DFT results

## InGaAlAs3 (P1), neutral In-on-As antisite (site 3 of 6), 24-atom cell, from the pure elements
DFT (LDA) results
remark: doubtful: it includes the strain energy of another functional's geometry
defect formation energy: 1.75 eV